Simulation summary

1. rutile (TiO2), Tc substituting for Ti, net spin 2 μB at charge -1 and 3 μB at charge -2: HISS + one-dimensional multiphonon theory with HSE06 coupling (remark: a lower electronic state was found; depends on the cell's size; from an extrapolated curve; such values missed their lab check badly, and real capture can be far faster) electron capture cross-section σn at 300 K via direct multiphonon emission, defect charge q = -1 before capture 1.4e-15 cm²
2. InGaZnO4 in P2/m, N substituting for O neighboring Li substituting for Zn, with its cations ordered, on the O site with 2 Ga + 2 Zn neighbours at a mean 2.03 Å, net spin 2 μB at charge +2 and 1 μB at charge +1, in a metastable form at charge +2: HISS + one-dimensional multiphonon theory with HSE06 coupling (remark: one charge is never the lowest (negative U); depends on where the coupling is taken; such values missed their lab check badly, and real capture can be far faster) electron capture cross-section σn at 300 K via direct multiphonon emission, defect charge q = +2 before capture 1.2e-15 cm²
3. beta-Ga2O3 in C2/m, Au on Ga's site, on the Ga site with 6 O neighbours at a mean 2.00 Å, net spin 0 μB at charge 0 and 1 μB at charge -1: DD-r2SCAN + one-dimensional multiphonon theory with HSE06 coupling (remark: such values missed their lab check badly, and real capture can be far faster) electron capture cross-section σn at 300 K via direct multiphonon emission, defect charge q = 0 before capture 8.3e-16 cm²
4. m-HfO2, Pd substituting for Hf, net spin 1 μB at charge -1 and 0 μB at charge -2, in a metastable form at charge -1: HSE06 + one-dimensional multiphonon theory (remark: the carrier changes its orbital on the way; the host also self-traps holes; from an extrapolated curve; other routes probably dominate; near or past the s-wave limit, so it only shows fast capture; such values missed their lab check badly, and real capture can be far faster) hole capture cross-section σp at 300 K via direct multiphonon emission, defect charge q = -2 before capture 5e-15 cm², hole capture cross-section σp at 450 K via direct multiphonon emission, defect charge q = -2 before capture 9e-15 cm², hole capture coefficient Cp at 300 K by direct multiphonon capture, initial charge state -2 3.3e-08 cm³/s, thermal activation energy of σp near 300 K, hole capture by the defect in charge state -2 0.03 eV
5. wurtzite GaN, N interstitial neighboring Sc substituting for Ga, net spin 1 μB at charge 0 and 0 μB at charge -1: HISS + one-dimensional multiphonon theory with HSE06 coupling (remark: other routes probably dominate; depends on where the coupling is taken; such values missed their lab check badly, and real capture can be far faster) hole capture cross-section σp at 300 K via direct multiphonon emission, defect charge q = -1 before capture 4.6e-23 cm²